Simulation summary

gaseous SeH(NMe2) (name: (dimethylamido)hydridoselenium) was studied in binary-encounter-Bethe (BEB) theory on Hartree-Fock orbitals with an ωB97M-V threshold (remark: not checked against measurements), where its total electron-impact ionization cross section at 70 eV equals 12.0 Å², its total electron-impact ionization cross section at 100 eV equals 11.6 Å², its total electron-impact ionization cross section at 200 eV equals 9.00 Å², its total electron-impact ionization cross section at 500 eV equals 5.20 Å² and its total electron-impact ionization cross section at 1000 eV equals 3.13 Å².
Within binary-encounter-Bethe (BEB) theory on Hartree-Fock orbitals with an ωB97M-V threshold, gaseous ScH2(OH) (name: dihydrido(hydroxo)scandium) (remark: not checked against measurements; Hartree-Fock's electronic state may differ from DFT's) is found to have a total electron-impact ionization cross section at 70 eV of 6.54 Å², a total electron-impact ionization cross section at 100 eV of 6.32 Å², a total electron-impact ionization cross section at 200 eV of 5.04 Å², a total electron-impact ionization cross section at 500 eV of 3.00 Å² and a total electron-impact ionization cross section at 1000 eV of 1.83 Å².
gaseous TiCl4(PMe3) (name: tetrachloro(trimethylphosphine)titanium) was studied in binary-encounter-Bethe (BEB) theory on Hartree-Fock orbitals with an ωB97M-V threshold (remark: not checked against measurements; Hartree-Fock's electronic state may differ from DFT's), where its total electron-impact ionization cross section at 70 eV equals 26.5 Å², its total electron-impact ionization cross section at 100 eV equals 25.7 Å², its total electron-impact ionization cross section at 200 eV equals 20.1 Å², its total electron-impact ionization cross section at 500 eV equals 11.7 Å² and its total electron-impact ionization cross section at 1000 eV equals 7.04 Å².
Within binary-encounter-Bethe (BEB) theory on Hartree-Fock orbitals with an ωB97M-V threshold, gaseous PHBr2 (name: dibromophosphine) (remark: not checked against measurements) is found to have a total electron-impact ionization cross section at 70 eV of 11.5 Å², a total electron-impact ionization cross section at 100 eV of 10.7 Å², a total electron-impact ionization cross section at 200 eV of 7.99 Å², a total electron-impact ionization cross section at 500 eV of 4.45 Å² and a total electron-impact ionization cross section at 1000 eV of 2.64 Å².
gaseous GePhCl3 (name: trichloro(phenyl)germane) was studied in binary-encounter-Bethe (BEB) theory on Hartree-Fock orbitals with an ωB97M-V threshold (remark: not checked against measurements), where its total electron-impact ionization cross section at 70 eV equals 23.2 Å², its total electron-impact ionization cross section at 100 eV equals 22.5 Å², its total electron-impact ionization cross section at 200 eV equals 17.7 Å², its total electron-impact ionization cross section at 500 eV equals 10.2 Å² and its total electron-impact ionization cross section at 1000 eV equals 6.18 Å².
gaseous PCl2(NEtMe) (name: dichloro(ethylmethylamino)phosphine) was studied in binary-encounter-Bethe (BEB) theory on Hartree-Fock orbitals with an ωB97M-V threshold (remark: not checked against measurements), where its total electron-impact ionization cross section at 70 eV equals 19.1 Å², its total electron-impact ionization cross section at 100 eV equals 18.5 Å², its total electron-impact ionization cross section at 200 eV equals 14.5 Å², its total electron-impact ionization cross section at 500 eV equals 8.41 Å² and its total electron-impact ionization cross section at 1000 eV equals 5.07 Å².
gaseous SiMeCl (name: chloro(methyl)silicon) was studied in binary-encounter-Bethe (BEB) theory on Hartree-Fock orbitals with an ωB97M-V threshold (remark: not checked against measurements), where its total electron-impact ionization cross section at 70 eV equals 9.60 Å², its total electron-impact ionization cross section at 100 eV equals 9.06 Å², its total electron-impact ionization cross section at 200 eV equals 6.86 Å², its total electron-impact ionization cross section at 500 eV equals 3.87 Å² and its total electron-impact ionization cross section at 1000 eV equals 2.31 Å².
Within binary-encounter-Bethe (BEB) theory on Hartree-Fock orbitals with an ωB97M-V threshold, gaseous SiMe3(OtBu) (name: (tert-butoxy)trimethylsilane) (remark: not checked against measurements) is found to have a total electron-impact ionization cross section at 70 eV of 23.3 Å², a total electron-impact ionization cross section at 100 eV of 22.8 Å², a total electron-impact ionization cross section at 200 eV of 18.2 Å², a total electron-impact ionization cross section at 500 eV of 10.7 Å² and a total electron-impact ionization cross section at 1000 eV of 6.46 Å².
gaseous PtF (name: platinum monofluoride) was studied in binary-encounter-Bethe (BEB) theory on Hartree-Fock orbitals with an ωB97M-V threshold (remark: not checked against measurements; its ionization threshold is unsure; Hartree-Fock's electronic state may differ from DFT's), where its total electron-impact ionization cross section at 70 eV equals 7.21 Å², its total electron-impact ionization cross section at 100 eV equals 7.27 Å², its total electron-impact ionization cross section at 200 eV equals 6.19 Å², its total electron-impact ionization cross section at 500 eV equals 3.88 Å² and its total electron-impact ionization cross section at 1000 eV equals 2.42 Å².
Within binary-encounter-Bethe (BEB) theory on Hartree-Fock orbitals with an ωB97M-V threshold, gaseous MoCl2(CO)2 (name: dicarbonyldichloromolybdenum) (remark: not checked against measurements; Hartree-Fock's electronic state may differ from DFT's) is found to have a total electron-impact ionization cross section at 70 eV of 15.3 Å², a total electron-impact ionization cross section at 100 eV of 15.2 Å², a total electron-impact ionization cross section at 200 eV of 12.4 Å², a total electron-impact ionization cross section at 500 eV of 7.44 Å² and a total electron-impact ionization cross section at 1000 eV of 4.56 Å².
gaseous Hf(iPr)(OMe)3 (name: isopropyltrimethoxohafnium) was studied in binary-encounter-Bethe (BEB) theory on Hartree-Fock orbitals with an ωB97M-V threshold (remark: not checked against measurements; Hartree-Fock's electronic state may differ from DFT's), where its total electron-impact ionization cross section at 70 eV equals 25.0 Å², its total electron-impact ionization cross section at 100 eV equals 24.7 Å², its total electron-impact ionization cross section at 200 eV equals 20.1 Å², its total electron-impact ionization cross section at 500 eV equals 12.1 Å² and its total electron-impact ionization cross section at 1000 eV equals 7.37 Å².
gaseous Mg(OH)(OtBu) (name: (tert-butoxo)(hydroxo)magnesium) was studied in binary-encounter-Bethe (BEB) theory on Hartree-Fock orbitals with an ωB97M-V threshold (remark: not checked against measurements), where its total electron-impact ionization cross section at 70 eV equals 16.7 Å², its total electron-impact ionization cross section at 100 eV equals 16.5 Å², its total electron-impact ionization cross section at 200 eV equals 13.3 Å², its total electron-impact ionization cross section at 500 eV equals 7.87 Å² and its total electron-impact ionization cross section at 1000 eV equals 4.79 Å².